Computed values

Task: estimate the rev-vdW-DF2 result for the cyclic adsorbate cyclo[CCCHCH(O)CHCH] on a Mo(110) slab (remark: some starts fell apart, so it may be short-lived).
Answer: adsorbate net charge from Bader charge analysis -2.13 e, ΔWF on adsorption, 1.12 nm² per adsorbate -0.41 eV and highest-frequency harmonic mode of the adsorbate 3039 cm⁻¹

Task: estimate the r²SCAN-D4//PBE0-D3(BJ) result for the gas-phase reaction ZnBr → Zn + Br.
Answer: bond strength as the dissociation enthalpy at T = 298 K 184.5 kJ/mol

Task: estimate the PBEsol at r²SCAN's lattice result for a C atom occupying an O lattice site in alpha-Al$_{2}$O$_{3}$ (charge -2, C1 symmetry, local vibrational mode: the highest of 2) (remark: its lab check passed, but had no case like this).
Answer: harm. freq. 998 cm⁻¹

Q: What does r²SCAN+rVV10 give for ZrO$_{2}$:Ce (Pca2₁, Ce on 25% of cation sites) (at zero stress, single quasirandom Zr$_{24}$Ce$_{8}$O$_{64}$ supercell without domain walls, tensor axes: 1 long axis, 3 along P (P = 0 in fluorite)) (remark: the polar phase is strongly distorted; functionals disagree widely)?
A: The e33^clamped-ion is 0.56 C/m2 and the internal-strain term of e33 is -1.50 C/m2.

Task: estimate the LDA result for a rutile cell of 8 TiO$_{2}$ formula units in which tin replaces 1 of the titanium atoms (monodomain P1 film, (101) orientation, epitaxially clamped to SnO$_{2}$, axes of the rutile aristotype, constant-strain response at 0 K) (remark: the same calculation in r2SCAN+rVV10 missed its lab check; for one orientation of the dopants; the cell is polar, so this may be a frozen ferroelectric's response; r2SCAN+rVV10 missed a lab check of how strain shifts anatase's soft mode; undoped rutile TiO2 comes out much too soft).
Answer: polarisation response to a 1 MV/cm field normal to the film, in the more polarisable sense 9.32 μC/cm² and stored energy density at an out-of-plane field of 1 MV/cm in the softer direction 4.62 J/cm³

Task: estimate the ωB97X-D3(BJ) result for the reactant adduct in the vapor-phase ligand-exchange step NbCl$_{5}$ + AlH(CH$_{3}$)$_{2}$ → NbHCl$_{4}$ + Al(CH$_{3}$)$_{2}$Cl (S = 0).
Answer: S$_{rel}$ (298 K, 1 bar, separated reactants as zero) -185.9 J/(mol K), length of the additional Nb-C bond between the two reactants 2.35 Å, Nb-C Mayer bond order (extra bond between the reactants) 0.72, length of the additional Nb-H bond between the two reactants 2.30 Å, Nb-H Mayer bond order (extra bond between the reactants) 0.12 and Σq_Hirshfeld (atoms of reactant 1) 0.05 e

Task: estimate the r²SCAN result for an O atom (neighbours Ga at 1.85 Å (which has 4 O), Zn at 1.98 Å (4 O), In at 2.17 Å (6 O)) in underdense amorphous InGaZnO$_{4}$ of density 5.24 g/cm³ (pristine, quenched model 8) (remark: not checked against measurements; a learned potential made the glass).
Answer: O 1s binding energy shift in the initial-state approximation, relative to the O mean in the pristine film -0.46 eV

Q: What does PBEsol on rescaled r²SCAN geometries give for an isolated 1.21 nm thick (100) slab of TaAs (space group I4$_{1}$md, No. 109) (thickness 7 ML, temperature 300 K, current direction [001]) (remark: not checked against measurements; functionals differ widely on its moments)?
A: The ballistic conductance per unit width G/W is 1.98 G₀/nm, the ballistic conductance per unit area is 0.128 ×10¹⁵ S/m², the specific ballistic conductance (G/A) divided by its bulk value is 6.71 and the fraction of bulk conductivity at the same constant scattering time is 3.94.

Q: What does GGA-PBEsol give for 2-atom Ir nanocluster on adsorbate-free beta-Mo$_{2}$N(001) (unreacted adsorbed state) (remark: the same calculation in r2SCAN+rVV10 missed its lab check; rests on an intact structure that is metastable against reacting with the surface)?
A: The energy of the heaped or upright form less the flat-lying form is 2.09 eV.

Q: What does r²SCAN+rVV10 give for a shorted capacitor of polar (Pca21) Hf0.5Zr0.5O2 (001) between Mo(110) electrodes (8 cation planes thick, ordered alloy, bcc Mo strained to fit the film, abrupt single-domain model, polarization counted from cubic fluorite, polarized from bottom to top, with one O vacancy between cation planes 5 and 6 from the bottom, on a site that is threefold in the bulk, one per 79 Å², neutral cell, planes counted from the interface that the polarization points away from) (remark: not checked against measurements; the defect is spread over several sites)?
A: The layer-resolved density of states at E$_{F}$ for cation layer 1 is 0.12 per eV per cation, the layer-resolved density of states at E$_{F}$ for cation layer 2 is 0.0089 per eV per cation, the layer-resolved density of states at E$_{F}$ for cation layer 3 is 0.00063 per eV per cation, the layer-resolved density of states at E$_{F}$ for cation layer 4 is 0.00010 per eV per cation, the layer-resolved density of states at E$_{F}$ for cation layer 5 is 0.00019 per eV per cation and the layer-resolved density of states at E$_{F}$ for cation layer 6 is 0.0015 per eV per cation.

Task: estimate the ωB97M-V//ωB97X-D3(BJ) result for the gas-phase dissociation PtMe3(OH)⁺ (rearranged) → PtMe3⁺ + OH (remark: not checked against measurements).
Answer: D(0 K) 1.91 eV

Q: What does r²SCAN give for S_O at the (0001) I2 stacking fault in ZnO (space group P6$_{3}$mc, No. 186) (charge state 0)?
A: The Bader charge of S at the site nearest the fault plane is -0.99 e, the shortest interatomic distance from S at the site adjacent to the fault plane (closest site) is 2.24 Å, the Bader charge of S far from the fault is -1.00 e, the distance between S and its closest neighboring atom, far from the fault is 2.24 Å and the relaxation volume far from the fault is 11.8 Å3.

Task: estimate the LAK + Landauer transport result for S at the Σ3 (111)[1-10] symmetric tilt grain boundary (coherent twin) in fcc Rh (substituting for Rh, 1.33 solute atoms per nm²) (remark: the same calculation in r2SCAN missed its lab check on pure metals' clean boundaries; may not be converged).
Answer: increase in resistance-area product over the clean boundary 0.0991 fΩ m², Sharvin-corrected specific resistance 0.166 fΩ m², average reflection probability R 27.1 % and Landauer conductance divided by cross-sectional area 1.631 ×10¹⁵ S/m²

Task: estimate the r²SCAN result for Se on C's site in 4H-SiC (space group P63mc) (in its lowest form at each charge) (remark: not checked against measurements).
Answer: relaxation volume in charge state 0 14.9 Å3, strain derivative of the formation energy in charge state 0 under tensile biaxial strain in the (001) plane -410 meV/%, strain sensitivity of the defect formation energy under [100] uniaxial tensile stress, signed minimum over orientations (q = 0) -177 meV/% and highest slope of formation energy vs. tensile strain among defect orientations, uniaxial stress along [100], charge 0 -138 meV/%

Task: estimate the r²SCAN-D4/SMD//B3LYP-D4 with no outer waters result for the reaction of [SbF$_{2}$(OH)$_{4}$]⁻ with HF in water to give [SbF$_{3}$(OH)$_{3}$]⁻ and H$_{2}$O (remark: not checked against measurements, and ωB97M-V/SMD's mean absolute error on binding constants is 8.1 log units).
Answer: log10(K$_{eq}$) at T = 25 °C 6.9

Task: estimate the rev-vdW-DF2 result for CHNH$_{2}$ adsorbed on IrAl(110) exposing both Al and Ir atoms.
Answer: d(C_ads–Ir_surf), shortest 1.97 Å, adsorbate C–H bond length 1.10 Å, adsorbate C–N bond length 1.33 Å and maximum N–H bond distance in the adsorbate 1.03 Å

Task: estimate the RPBE ΔSCF on r²SCAN+rVV10 geometries result for a Co atom (bonded to 7 C, and to 2 Ru of the surface) of intact adsorbed CoCp(CO)2 on (2×2)-O/Ru(0001) (0.25 ML, hcp hollow) (adsorbed at a surface density of 0.99 × 10¹⁴ per cm²) (remark: its lab check passed, but had no case like this; its calibration, in a metal, may not carry over; less sure for a transition metal in a compound).
Answer: Co 2p3/2 core-level binding energy relative to E$_{F}$ (calibrated against one experimental peak) 779.18 eV

Q: What does rev-vdW-DF2 give for Ni-terminated δ-Ni$_{2}$Si(100) with Mg substituted for one Si atom 3.5 Å below the surface (indices refer to a cell with b < a < c) (remark: this method missed its lab check on pure metals; the clean slab may be magnetic)?
A: The substitutional formation energy E$_{form}$ (Mg supplied by solid magnesium, Si removed to solid silicon) is 1.38 eV.

Task: estimate the GGA-PBEsol result for a (111) superlattice of perovskite SrTiO3 and BaTiO3 (1 and 1 cation planes in turn, stress-free, space group R3m, pseudocubic axes a ≤ b ≤ c) (remark: not checked against measurements; omits the quantum motion that keeps real SrTiO3 non-polar).
Answer: mean Ti polar displacement along the a axis 0.078 Å, site-averaged Ti polar displacement δ$_{b}$ 0.078 Å and average Ti polar off-centering along c 0.078 Å

Task: estimate the HSE06-D3(BJ)//r²SCAN+rVV10 result for the reaction O-H* + CoCp(CO)2 → O-Co(CO)2* + CpH (CoCp(CO)2 = dicarbonyl(cyclopentadienyl)cobalt) on OH-covered Cu$_{2}$O(100) (5.6 bridging OH per nm²), a model for native Cu oxide (supercell area of 1.43 nm²) (remark: r2SCAN+rVV10 missed its lab check on barriers; its electronic state is in doubt).
Answer: activation energy from the adsorbed state 1.85 eV and energy of the transition state with respect to the separated reactants 1.00 eV

Task: estimate the r²SCAN+rVV10 result for a freestanding (001)-oriented HfO$_{2}$ thin film 6 cation layers thick, cut from the ferroelectric orthorhombic Pca2_1 phase (polar axis [001], (1×2) surface cell of 52 Å² with 1 × (OH⁻ adsorbed on the P+ surface, H⁺ on the P− surface)) (remark: not checked against measurements).
Answer: CN_eff (cation layer 1 from the polarization's positive face) 5.2, CN_eff (cation layer 2 from the polarization's positive face) 6.7, CN_eff (cation layer 3 from the polarization's positive face) 6.4, CN_eff (cation layer 4 from the polarization's positive face) 6.5, CN_eff (cation layer 5 from the polarization's positive face) 6.5 and CN_eff (cation layer 6 from the polarization's positive face) 5.3

Q: What does DD-RSH-CAM give for Pt at an interstitial site in AlN (remark: a lower state may be missing; spin-orbit coupling matters here, and is left out; less sure for a partly filled d or f shell; this method missed its lab check)?
A: The (+4/+3) thermodynamic transition level above the valence band edge is 0.88 eV, the (+4/+3) thermodynamic transition level below the conduction band edge is 5.52 eV, the (+3/+1) thermodynamic transition level above the valence band edge is 1.59 eV, the (+3/+1) thermodynamic transition level below the conduction band edge is 4.81 eV, the (+1/0) thermodynamic transition level above the valence band edge is 2.39 eV and the (+1/0) thermodynamic transition level below the conduction band edge is 4.01 eV.

Q: What does PBEsol + Landauer transport give for Mn_Al at the Σ5(310)[001] STGB in RuAl (CsCl structure) (with 3.55 solute atoms per square nanometre) (remark: the same calculation in r2SCAN missed its lab check on pure metals' clean boundaries; what a magnetic solute adds depends strongly on the functional; may not be converged)?
A: The increase in resistance-area product over the clean boundary is 0 fΩ m², the Sharvin-corrected specific resistance is 2.24 fΩ m², the average reflection probability R is 74.6 % and the Landauer conductance divided by cross-sectional area is 0.3330 ×10¹⁵ S/m².

Task: estimate the a collision-limit estimate on ωB97M(2)//PBE0-D3(BJ) result for the gas-phase reaction Ru(EtCp)Me(CO)2 → Ru(EtCp)(CO)2 + Me (remark: not checked against measurements).
Answer: common logarithm of an upper bound on the high-pressure-limit rate constant in s⁻¹ at 200 °C -8.4, common logarithm of an upper bound on the high-pressure-limit rate constant in s⁻¹ at 300 °C -3.7 and common logarithm of an upper bound on the high-pressure-limit rate constant in s⁻¹ at 400 °C -0.4

Task: estimate the r²SCAN result for a Ti atom occupying an Al lattice site in ordered Ga$_{0.125}$Al$_{0.875}$N (space group Cm, No. 8) (ordered-alloy cell, site 4b, N coordination number 4, mean interatomic distance to these N atoms 1.89 Å).
Answer: Bader charge on Ti for defect charge state q = +1 2.06 e, Bader charge on Ti for defect charge state q = 0 1.79 e and Bader charge on Ti for defect charge state q = -1 1.45 e

Q: What does HSE06 on r²SCAN+rVV10 geometries give for polar orthorhombic (Pca21) ZrO$_{2}$ with Sc on 12.5% of the cation sites and F on 6.25% of the anion sites (zero stress, one Zr$_{28}$Sc$_{4}$O$_{60}$F$_{4}$ SQS supercell, best unconstrained minimum-energy path found for switching 32 f.u.)?
A: The computed electronic band gap (at the transition state) is 5.50 eV.

Task: estimate the r²SCAN result for an O vacancy near the interface of amorphous La2O3 on amorphous SiO2 (2.4 Å into the amorphous La2O3 from interface 1, total charge +1, reaction: H in the O vacancy → the vacancy + H on a nearby anion) (remark: one path at one site in one model; may include a change elsewhere in the stack; a lower spin state wasn't relaxed; only H's modes are counted; not checked against measurements).
Answer: forward-barrier shift from zero-point motion with hydrogen 0.008 eV, zero-point energy correction to the forward activation energy, with deuterium 0.006 eV, zero-point shift of the backward barrier, protium -0.190 eV, zero-point energy correction to the reverse barrier for deuterium -0.135 eV, zero-point energy of the products minus that of the reactants, with hydrogen 0.199 eV and zero-point energy contribution to ΔE of reaction, with deuterium 0.141 eV

Task: estimate the optB88-vdW//rev-vdW-DF2 result for atomic Cl adsorbed on Al/Ni-terminated NiAl(110) precovered with 6.4 CH per nm² (A = 0.94 nm²) (remark: the same calculation in rev-vdW-DF2 missed its lab check on clean surfaces; the surface itself rearranges; the layer has a lower arrangement that the search missed).
Answer: adsorption energy (negative values indicate binding) -3.52 eV and coverage-induced change in adsorption energy from the clean surface (positive if weaker) -0.23 eV

Task: estimate the a collision-limit estimate on CCSD(T)//PBE0-D3(BJ) result for the gas-phase reaction SnH3(OMe) → SnH3 + OMe (remark: not checked against measurements).
Answer: common logarithm of an upper bound on the high-pressure-limit rate constant in s⁻¹ at 200 °C -18.1, common logarithm of an upper bound on the high-pressure-limit rate constant in s⁻¹ at 300 °C -11.9 and common logarithm of an upper bound on the high-pressure-limit rate constant in s⁻¹ at 400 °C -7.5

Q: What does scalar-relativistic CCSD(T) give for an isolated system of one neutral argon atom and one neutral copper atom (CM-frame energies, classical scattering off the repulsive wall of the lowest electronic state found) (remark: not checked against measurements)?
A: The σ$_{m}$ at 100 eV is 3.15 Å², the σ$_{m}$ at 300 eV is 1.85 Å², the σ$_{m}$ at 1000 eV is 0.988 Å² and the σ$_{m}$ at 3000 eV is 0.476 Å².

Q: What does r²SCAN give for an O atom (bonded to 3 In; to 4 In without the defect; 3.90 Å from the defect) at an O vacancy (charge +2; the missing O was bonded to 4 In; nearest metals In at 2.1 Å, In at 2.2 Å, In at 2.3 Å, In at 2.7 Å and In at 3.5 Å) in amorphous In2O3 (remark: such values missed their lab check; a learned potential made the glass; the structure isn't a minimum in HSE06; includes a lasting rearrangement of the glass)?
A: The ¹⁷O C_Q is -2.08 MHz and the EFG tensor asymmetry is 0.88.

Task: estimate the HSE06 result for a Si atom (bonded to 4 O at 1.60 to 1.62 Å; 5.6 Å into the amorphous SiO2 from the interface) in a stack of SiO$_{2}$ on unstrained Si$_{0.75}$Ge$_{0.25}$(001) (remark: one small model of the interface; the alloy is an ordered stand-in).
Answer: IAO partial charge on Si in the ground state 1.85 e